Simulation summary

the gas-phase reaction BH2(iPr) → BH + C3H8 was studied in CCSD(T)//PBE0-D3(BJ) (remark: not checked against measurements), where its ΔH_298K for the reaction equals 329.3 kJ mol⁻¹. the gas-phase formation of W(NH2NH)Cl5 and HCl from WCl6 and N2H4 by protonolysis was studied in ωB97M-V//ωB97X-D3(BJ) (remark: this method missed its lab check on transition metals' reaction enthalpies), where its 298 K reaction enthalpy equals -69.2 kJ mol⁻¹, its ΔG of reaction at 100 °C and 1 bar equals -66.3 kJ mol⁻¹, its ΔG of reaction at 200 °C and 1 bar equals -66.1 kJ mol⁻¹, its ΔG of reaction at 300 °C and 1 bar equals -66.1 kJ mol⁻¹ and its ΔG of reaction at 400 °C and 1 bar equals -66.3 kJ mol⁻¹. Within RPBE//PBE0-D3(BJ), the gas-phase reaction Al(C2H5)2(acac) → Al(C2H5)2 + acac (acac: acetylacetonate) (remark: not checked against measurements) is found to have a ΔH_298K of reaction of 489.9 kJ mol⁻¹. the gas-phase reaction Al(EtCp)(CH3)2 → Al(EtCp) + C2H6 was studied in ωB97M(2)//PBE0-D3(BJ) (remark: not checked against measurements), where its ΔH_298K of reaction equals 43.1 kJ mol⁻¹. Within PBE0-D3(BJ), the gas-phase reaction CH3CH2CH2CH3 → CH3CH2CH2 + CH3 (remark: not checked against measurements) is found to have a ΔH_298K of reaction of 364.0 kJ mol⁻¹ and a reaction entropy at 298 K and 1 bar of 182 J/(mol K). Within ωB97M-V//ωB97X-D3(BJ), the gas-phase protolysis Zn(C2H5)2 + HN(CH3)2 → Zn(N(CH3)2)(C2H5) + C2H6 is found to have a 298 K reaction enthalpy of -41.3 kJ mol⁻¹, a ΔG of reaction at 100 °C and 1 bar of -37.0 kJ mol⁻¹, a ΔG of reaction at 200 °C and 1 bar of -35.6 kJ mol⁻¹, a ΔG of reaction at 300 °C and 1 bar of -34.1 kJ mol⁻¹ and a ΔG of reaction at 400 °C and 1 bar of -32.6 kJ mol⁻¹. the gas-phase formation of Ta(SiH3)F4 and HF from TaF5 and SiH4 by silylation was studied in PW6B95-D3(BJ)//ωB97X-D3(BJ) (remark: not checked against measurements), where its 298 K reaction enthalpy equals 168.9 kJ mol⁻¹. Within rev-vdW-DF2//PBE0-D3(BJ), the gas-phase reaction RuCp2 → RuCp + Cp (remark: not checked against measurements) is found to have a ΔH_298K of reaction of 576.8 kJ mol⁻¹. Within ωB97M-V//PBE0-D3(BJ), the gas-phase reaction ZnMe(NiPr2) → ZnHMe + iPrN=CMe2 (remark: not checked against measurements) is found to have a ΔH_298K for the reaction of 89.1 kJ mol⁻¹, a ΔG_rxn at 298 K and 1 bar of 41 kJ mol⁻¹, a ΔG_rxn at 500 K and 1 bar of 6 kJ mol⁻¹ and a ΔG_rxn at 700 K and 1 bar of -29 kJ mol⁻¹. the gas-phase reaction SiMe3(NMe2) + H2O → SiMe3(OH) + HNMe2 was studied in ωB97M-V//PBE0-D3(BJ) (remark: not checked against measurements), where its ΔH_298K for the reaction equals -44.6 kJ mol⁻¹, its ΔG_rxn at 298 K and 1 bar equals -51 kJ mol⁻¹, its ΔG_rxn at 500 K and 1 bar equals -57 kJ mol⁻¹ and its ΔG_rxn at 700 K and 1 bar equals -62 kJ mol⁻¹. Within r2SCAN-D4//ωB97X-D3(BJ), the gas-phase formation of Ti(SiCl3)F3 and SiCl3F from TiF4 and Si2Cl6 by silylation (remark: not checked against measurements) is found to have a 298 K reaction enthalpy of 58.2 kJ mol⁻¹. the gas-phase reaction SeHI → Se + HI was studied in ωB97M(2)//PBE0-D3(BJ) (remark: not checked against measurements; spin-orbit coupling is treated only roughly), where its ΔH_298K for the reaction equals 189.8 kJ mol⁻¹. Within PBE0-D3(BJ), the gas-phase reaction Cu(acac)2 + H2O → Cu(OH)(acac) + Hacac (acac: acetylacetonato) (remark: not checked against measurements) is found to have a ΔH_298K for the reaction of 98.0 kJ mol⁻¹ and a reaction entropy at 298 K and 1 bar of 59 J/(mol K). Within ωB97M(2)//PBE0-D3(BJ), the gas-phase reaction Rh(acac)3 + NH3 → Rh(NH2)(acac)2 + Hacac (acac: acetylacetonato) (remark: not checked against measurements) is found to have a ΔH_298K for the reaction of 157.0 kJ mol⁻¹. Within PBE0-D3(BJ), the gas-phase reaction GeH3(NEt2) → GeH4 + EtN=CHMe (remark: not checked against measurements) is found to have a ΔH_298K for the reaction of 70.0 kJ mol⁻¹ and a reaction entropy at 298 K and 1 bar of 151 J/(mol K). Within ωB97M(2)//PBE0-D3(BJ), the gas-phase reaction Ti(OMe)4 + H2O → Ti(OH)(OMe)3 + MeOH (remark: not checked against measurements) is found to have a ΔH_298K for the reaction of 11.7 kJ mol⁻¹. the gas-phase reaction SiCl2I2 → SiCl2 + I2 was studied in r2SCAN+rVV10//PBE0-D3(BJ) (remark: not checked against measurements), where its ΔH_298K of reaction equals 297.0 kJ mol⁻¹. the gas-phase reaction MoH2Cp2 + cyclo[OSiH2OSiH2OSiH2OSiH2] → MoH(OSiH2OSiH2OSiH2OSiH3)Cp2 (second reactant: a molecular model of a siloxane ring of four Si; surface modeled: silica) was studied in r2SCAN-D4//ωB97X-D3(BJ) (remark: not checked against measurements), where its 298 K reaction enthalpy equals 89.2 kJ mol⁻¹. Within r2SCAN-D4//ωB97X-D3(BJ), the gas-phase insertion Pt(CH3)3Cp + SiH2 → Pt(SiH2CH3)(CH3)2Cp (remark: the same calculation in ωB97M-V missed its lab check on transition metals' reaction enthalpies) is found to have a 298 K reaction enthalpy of -367.6 kJ mol⁻¹. the gas-phase reaction Al(C2H5)2Br → Al(C2H5)Br + C2H5 was studied in RPBE//PBE0-D3(BJ) (remark: not checked against measurements), where its ΔH_298K of reaction equals 268.2 kJ mol⁻¹. the gas-phase reaction TeH(SiH3) → Te + SiH4 was studied in ωB97M-V//PBE0-D3(BJ) (remark: not checked against measurements; spin-orbit coupling is treated only roughly), where its ΔH_298K for the reaction equals 146.7 kJ mol⁻¹, its ΔG_rxn at 298 K and 1 bar equals 120 kJ mol⁻¹, its ΔG_rxn at 500 K and 1 bar equals 102 kJ mol⁻¹ and its ΔG_rxn at 700 K and 1 bar equals 84 kJ mol⁻¹. the gas-phase reaction GaMe2(NEt2) → GaHMe2 + EtN=CHMe was studied in r2SCAN-D4//PBE0-D3(BJ) (remark: not checked against measurements), where its ΔH_298K for the reaction equals 122.0 kJ mol⁻¹. the gas-phase reaction ZrH4 + NH3 → ZrH3(NH2) + H2 was studied in r2SCAN-D4//PBE0-D3(BJ) (remark: not checked against measurements), where its ΔH_298K for the reaction equals -136.6 kJ mol⁻¹. the gas-phase formation of Ti(SiH3)F3 and HF from TiF4 and SiH4 by silylation was studied in ωB97M-V//ωB97X-D3(BJ) (remark: not checked against measurements), where its 298 K reaction enthalpy equals 191.2 kJ mol⁻¹, its ΔG of reaction at 100 °C and 1 bar equals 182.0 kJ mol⁻¹, its ΔG of reaction at 200 °C and 1 bar equals 179.7 kJ mol⁻¹, its ΔG of reaction at 300 °C and 1 bar equals 177.1 kJ mol⁻¹ and its ΔG of reaction at 400 °C and 1 bar equals 174.5 kJ mol⁻¹. the gas-phase reaction SiMe3(OMe) + NH3 → SiMe3(NH2) + MeOH was studied in ωB97M-V//PBE0-D3(BJ) (remark: not checked against measurements), where its ΔH_298K for the reaction equals 50.4 kJ mol⁻¹, its ΔG_rxn at 298 K and 1 bar equals 45 kJ mol⁻¹, its ΔG_rxn at 500 K and 1 bar equals 40 kJ mol⁻¹ and its ΔG_rxn at 700 K and 1 bar equals 35 kJ mol⁻¹. Within optB88-vdW//PBE0-D3(BJ), the gas-phase reaction RuH2(PF3)4 → RuH(PF3)4 + H (remark: not checked against measurements) is found to have a ΔH_298K of reaction of 311.5 kJ mol⁻¹. Within ωB97M-V//PBE0-D3(BJ), the gas-phase reaction SiH3(NSi2H6) + H2O → SiH2(NSi2H6)(OH) + H2 (NSi2H6: disilylamido) is found to have a ΔH_298K for the reaction of -95.0 kJ mol⁻¹, a ΔG_rxn at 298 K and 1 bar of -88 kJ mol⁻¹, a ΔG_rxn at 500 K and 1 bar of -84 kJ mol⁻¹ and a ΔG_rxn at 700 K and 1 bar of -81 kJ mol⁻¹. Within PBE0-D3(BJ)//ωB97X-D3(BJ), the gas-phase silylation Ni(acac)2 + Si2H6 → Ni(SiH3)(acac) + SiH3OC(CH3)(CHC(CH3)(O)) (acac: acetylacetonate) (remark: not checked against measurements; a ground state's spin is unsure) is found to have a 298 K reaction enthalpy of 111.9 kJ mol⁻¹. Within ωB97M-V//PBE0-D3(BJ), the gas-phase reaction Mg(OMe)2 → MgH(OMe) + HCHO (remark: not checked against measurements) is found to have a ΔH_298K for the reaction of 186.4 kJ mol⁻¹, a ΔG_rxn at 298 K and 1 bar of 145 kJ mol⁻¹, a ΔG_rxn at 500 K and 1 bar of 113 kJ mol⁻¹ and a ΔG_rxn at 700 K and 1 bar of 80 kJ mol⁻¹. Within CCSD(T)//ωB97X-D3(BJ), the gas-phase protolysis SiF4 + N2H4 → SiF3NHNH2 + HF is found to have a 298 K reaction enthalpy of 71.8 kJ mol⁻¹. the gas-phase reaction CH3CH2C(O)CHCHCCH → CH2C(O)CHCHCCH + CH3 was studied in optB88-vdW//PBE0-D3(BJ) (remark: not checked against measurements), where its ΔH_298K of reaction equals 331.4 kJ mol⁻¹. Within ωB97M-V//ωB97X-D3(BJ), the gas-phase abstraction Ni(EtCp)2 + H → Ni(cyclo[C(CHCH3)CHCHCHCH])(EtCp) + H2 (remark: this method missed its lab check on transition metals' reaction enthalpies) is found to have a 298 K reaction enthalpy of -83.1 kJ mol⁻¹, a ΔG of reaction at 100 °C and 1 bar of -86.3 kJ mol⁻¹, a ΔG of reaction at 200 °C and 1 bar of -87.5 kJ mol⁻¹, a ΔG of reaction at 300 °C and 1 bar of -88.7 kJ mol⁻¹ and a ΔG of reaction at 400 °C and 1 bar of -90.0 kJ mol⁻¹.